T-phase (P42/nmc) ZrO2 (001) film with 6 layers of metal ions and vacuum on both sides, indices referred to a 3.6 × 3.6 × 5.2 Å cell, 1 O adsorbed as peroxide per 26 Å² surface cell on each side / r²SCAN+rVV10 (remark: not checked against measurements) / longitudinal surface stress along the 5.08 Å edge of the surface cell (negative if compressive): 2.22 N/m / transverse surface stress (90° to the 5.08 Å cell axis, tensile > 0): 2.22 N/m / magnitude of the surface shear stress along the 5.08 Å cell edge: 5.88 N/m